With ωB97M-V//ωB97X-D3(BJ), we obtain for Cl⁺ loss from the rearranged gas-phase Zr(GeH₃)Cl₃⁺ ion to give Zr(GeH₃)Cl₂ (remark: not checked against measurements) a dissociation energy at 0 K of 9.22 eV. Calculations on the aqueous-phase reaction SiF₃-Si(SiH₃)(GeH₃)₂ + OH⁻ (Si–Si cleavage, SiGe cluster model) (with 3 extra explicit water molecules and 1 M etchant, via an associative route) with ωB97M-V/C-PCM//B3LYP-D4 (remark: this method missed its lab check) yield a Gibbs energy of the first intermediate relative to the separated reactants (adduct, 25 °C) of -78.1 kJ/mol, a Gibbs energy of the second transition state relative to the separated reactants (Si-Si breaks, 25 °C) of -43.9 kJ/mol, a Gibbs energy of the second intermediate relative to the separated reactants (with the bond broken and a new group on the center, 25 °C) of -51.8 kJ/mol, a Gibbs energy of the third intermediate relative to the separated reactants (with the bond broken and a new group on the center, 25 °C) of -35.5 kJ/mol, a Gibbs energy of the fourth transition state relative to the separated reactants (H transfer, 25 °C) of -32.0 kJ/mol and a Gibbs energy of the product complex relative to the separated reactants (25 °C) of -163.0 kJ/mol. With r2SCAN+rVV10, we obtain for the band of the bend of OH bonded to Si (4 modes per cell) at the reacting site after the step O-H* + MoO2Cl2 → O-MoO2Cl* + HCl on silicon (111) surface terminated with one OH group per outermost atom (simulation cell of 1.2 nm²) (remark: an idealized termination; the product may have lower forms) a share of the named motion in the band of 59 %. With HSE06-D3(BJ)//r2SCAN+rVV10, we obtain for the reaction CH3(g) + H* → CH4(g) (abstraction by a radical) at a surface C atom on H-terminated (110) face of diamond (surface supercell of 1.07 nm²) (remark: not checked against measurements) an adsorption energy before reaction (negative if bound) of -0.15 eV, a reaction energy (from the separated reactants to the separated products) of -0.48 eV, a reaction energy (from the separated reactants to the adsorbed products, before desorption) of -0.64 eV and a desorption energy of the gaseous product of 0.17 eV. Calculations on the ligand transfer F* + TiCl4 → Cl* + TiFCl3, which hands Cl to a top Sn atom (originally bonded to 6 F; already with 1 Cl in place of as many F) on SnF₄ (001) (cell area 1.65 nm²) with r2SCAN+rVV10 (remark: the saddle may be that of another motion) yield a Cl-Sn distance at the transition state (a bond that the reaction forms) of 2.54 Å, a Ti-F distance at the transition state (a bond that the reaction forms) of 1.92 Å, a Ti-Cl distance at the transition state (a bond that the reaction breaks) of 3.80 Å, a F-Sn distance at the transition state (a bond that the reaction breaks) of 2.07 Å and a lower bound on the transition state's imaginary frequency of 35 cm-1. Calculations on the polar Pca2₁ phase of Hf₀.₅Zr₀.₅O₂ with 3.12 cat.% Be and compensating vacancies on 1.56% of O sites ((111) film, equibiaxial strain +2%, one SQS realization (Zr₁₆Hf₁₅BeO₆₃), lowest unconstrained path found for polarization switching in 32 f.u.) with r2SCAN+rVV10 (remark: the saddle is unconfirmed) yield a volume per cation site (at the transition state) of 34.09 Å³ and a computed band gap (at the transition state) of 4.40 eV. With RPBE on r2SCAN+rVV10 geometries, we obtain for (0001)-oriented wurtzite ZnO between short-circuited (110)-oriented CoAl electrodes (8 cation planes thick, CsCl-type CoAl strained to fit the film, single domain) (remark: the same calculation in HSE06 missed its lab check; an interface reacted; carriers spilled into the film in r2SCAN+rVV10, so barriers and fields reflect a pinned band edge, not the interface) an electron barrier (interface that the polarization points away from) of -0.99 eV, an electron barrier (interface that the polarization points toward) of 0.08 eV, a hole barrier (interface that the polarization points away from) of 1.90 eV and a hole barrier (interface that the polarization points toward) of 0.82 eV. Calculations on Nb on Zr's site next to interstitial F in monoclinic ZrO2 [P21/c] (charge -1, spin 1/2, about C1 symmetry, nucleus: Zr with 7 O at 2.04 to 2.30 Å, 3.8 Å from the atom with the most spin) with r2SCAN on HSE06 geometries yield a net spin on the atom (in its Voronoi cell) of 0.010 electrons. With r2SCAN + transition-state theory with a kT/h prefactor, we obtain for a Si dangling bond (backed by two Si and one Ge, a centre of the Pb family) near the interface of SiO₂ on Si₀.₅Ge₀.₅(001) coherently strained to Si (0.9 Å into the Si0.5Ge0.5 from interface 1, total charge 0, reaction: Si-H + HF → Si-F + H2) (remark: one path at one site in one model; the products have a lower arrangement; not checked against measurements) a log10 of the zero-point-corrected reverse rate per second (at 125 °C) of -12.0 and a log10 of the zero-point-corrected reverse rate per second (at 400 °C) of -1.6. Calculations on an O atom (bonded to 2 In and 2 Zn; 3.38 Å from the defect) at an O vacancy (charge 0; the missing O was bonded to 4 In; nearest metals In at 1.8 Å, In at 1.9 Å, In at 1.9 Å, In at 3.6 Å and In at 3.7 Å) in a-InGaZnO (In:Ga:Zn = 5:1:3) with LAK on r2SCAN geometries (remark: such values missed their lab check; a learned potential made the glass; the sign means little, as η is near 1) yield a quadrupole coupling C_Q of ¹⁷O of -1.27 MHz. Calculations on a short-circuited metal-insulator-metal stack (metal: Pt(111), insulator: wurtzite AlN(0001)) (8 cation planes thick, fcc Pt strained to fit the film, abrupt single-domain model, with 1/3 N removed and 1/3 O added for each outermost cation at its top interface, polarized toward the top interface) with TASK on r2SCAN+rVV10 geometries (remark: not checked against measurements; an electrode reconstructed; an electrode reconstructed in the reference capacitor) yield a shift of the top interface's electron barrier from the stoichiometric interface's of -0.90 eV. With HSE06//r2SCAN+rVV10, we obtain for the reaction O(surface) + Br2(g) → 2 Br(surface) + 1/2 O2(g) on initially bare a-Al₂O₃ after replacement of 5.4 O/nm² with Br (2 Br per O replaced) (cell area 1.11 nm²) (remark: not checked against measurements; a rebuilt layer, which a real surface needn't reach; one patch of a glass that a learned potential made; the slab may be too thin) a mean reaction energy (from zero up to this coverage) of 0.98 eV.